DFT results

In_i point defect near the interface of a-HfO2 on a-In3GaZn2O8 (0.7 Å into the amorphous In3GaZn2O8 from interface 1, bonded to 5 O at charge +3, bonded to 1 Hf + 3 O + 1 Zn at charge +1) was studied in TASK (remark: one site in one model; the glass itself may hold the carrier; the same calculation in HSE06 missed its lab check), where its +3/+1 trap level above the valence band edge of amorphous In3GaZn2O8 equals 1.56 eV.
Within HISS, substitutional Zn on an Al site near the amorphous Al2O3/amorphous In3GaZn2O8 interface (0.7 Å into the amorphous Al2O3 from interface 2, at a site bonded to 5 O) (remark: one site in one model; the glass itself may hold the carrier; the same calculation in HSE06 missed its lab check) is found to have a 0/-1 trap level above the valence band edge of amorphous In3GaZn2O8 of 0.40 eV.